PbSnI4 in P2/m by rev-vdW-DF2 => cell volume per atom 42 A^3/atom
In5CuTe8 in P-42m, no. 111 by r²SCAN+rVV10 => net magnetic moment μ 0.0 μB per atom
NbO5P in Cc, no. 9 by DFT (r2SCAN) => electronic part of the relative permittivity (ε_el) 3.69, lowest Γ-point optical vibrational wavenumber 89 cm^-1, highest Γ-point phonon frequency including LO–TO splitting 1229 cm^-1, mean wavenumber of the polar vibrational modes 299 cm^-1
BiBr3 in C2/m, no. 12 by r²SCAN, of the electrons alone => linear birefringence 0.248, RI 2.134
SnInCuPt in P3m1, no. 156 by DFT-PBEsol => net magnetic moment μ 0.0 μB per atom
NbCu2LiS4 in P-42m, no. 111 by r²SCAN+rVV10 => E_f -0.9 eV per atom
Ta2ZnSr3O9 in P-3m1, no. 164 by DFT (r2SCAN) => E_f -3.1 eV per atom
Mn2KPSe in I4mm, no. 107 by r²SCAN+rVV10 => cell volume per atom 23 A^3/atom
ZnAlSbTe in Cc by hybrid DFT (HSE06) => computed smallest direct gap 2.13 eV
Te3S in P3_121, no. 152 by DFT (r2SCAN) => conduction-band density of states effective mass 0.82 m_0, minimum directional electron effective mass 0.39 m_0, effective electron mass m_n* in the direction of largest mass 0.54 m_0, vertical energy gap from the conduction band edge to the next band up 1.20 eV, density of states effective mass of holes m_dh 2.98 m_0, minimum eigenvalue of the hole effective-mass tensor 0.25 m_0
Rb2SiH6 in Fm-3m, no. 225 by hybrid DFT (HSE06) => computed band gap 3.2 eV
Ti2N2IBr in Cmcm, no. 63 by r²SCAN+D4 => cell volume per atom 20 A^3/atom
Tc2MoTi in Fm-3m, no. 225 by DFT (r2SCAN) => bulk resistivity at room temperature 10 μΩ-cm
MgRh6PbB in F-43m by a learned potential, at 300 K with vibrations, on a structure that the potential relaxed and DFT didn't => volume at 300 K from a machine-learned potential including vibrational effects 14.22 A^3/atom
LiRuGa2 in P4/mmm by DFT (r2SCAN) => computed band gap 0.0 eV
Y2C2HCl in Cm, no. 8 by r²SCAN+rVV10 => net magnetic moment μ 0.0 μB per atom
SrMgGe2O6 in R3 by hybrid DFT (HSE06) => computed band gap 5.1 eV
SrAlSi in P-6m2 by isotropic Eliashberg theory in r²SCAN => T_c obtained from the isotropic Eliashberg equations with the r²SCAN functional 4.8 K [measured: SrAlSi (phase not stated): superconducting temperature 5.1 K]
GaKSe2 in I4/mcm, no. 140 by r²SCAN+rVV10 (remark: without LO-TO splitting) => highest-frequency Γ mode without LO–TO splitting 279 cm^-1
Zr2Ge in I4/mcm by DFT-PBEsol => λ_ep⟨(ħω)²⟩ 94 meV², logarithmic average phonon frequency ω_log 18.9 meV, thermodynamic critical field H_c at 0 K 0 mT
BeMgSbN3 in P2_1, no. 4 by r²SCAN+rVV10 => cell volume per atom 11 A^3/atom
Tc2BaAs2 in Amm2, no. 38 by r²SCAN+rVV10 (remark: the magnetic order is undecided) => net magnetic moment μ 0.0 μB per atom
HfSe2S in P21/m, temperature: 300 by Boltzmann equation in r²SCAN+D4 => BTE-calculated mean phonon thermal conductivity κ_ph at 300 K using the r²SCAN functional 1.91 W/m·K
Ti2Ge2SbTe in Pmma, no. 51 by DFT (r2SCAN) => cell volume per atom 19 A^3/atom
SnRb2As2 in Ibam, no. 72 by r²SCAN+rVV10 with independent particles and HSE06's gap, where absorption reaches 1 per μm (remark: by direct transitions alone, 0.38 eV above the indirect gap) => threshold energy hν for an absorption coefficient of 1 per micron 1.96 eV
SrSbSe2I in Pnma by DFT (r2SCAN) => volumetric mass density 5.03 g/cm^3, energy above the convex hull of competing phases 44 meV atom⁻¹, crystal binding energy relative to isolated atoms 3.30 eV per atom
GaNaK2P2 in Ibam, no. 72 by r²SCAN+rVV10 => volumetric mass density 2.59 g/cm^3, energy above the convex hull of competing phases -58 meV atom⁻¹, crystal binding energy relative to isolated atoms 2.79 eV per atom [measured: density 2.521 g/cm³ (orthorhombic, X-ray density)]
Mg4BaGe2 in P4_2/mnm, no. 136 by r²SCAN+rVV10 => computed band gap 0.0 eV
Bi2InNa in P4/mmm, no. 123 by DFT (r2SCAN) => net magnetic moment μ 0.0 μB per atom
PbI2 in Pnma, no. 62 by hybrid DFT (HSE06) => computed smallest direct gap 3.12 eV [measured: PbI2 (P-3m1): band gap 2.3 eV]
K4CuO2I in Ama2 by DFT (r2SCAN) => volumetric mass density 2.82 g/cm^3, energy above the convex hull of competing phases 76 meV atom⁻¹, crystal binding energy relative to isolated atoms 3.03 eV per atom
Ta3Sb in Pm-3n, no. 223 by DFT (r2SCAN) => computed band gap 0.0 eV [measured: band gap 0 eV (A15, a metal, no gap)]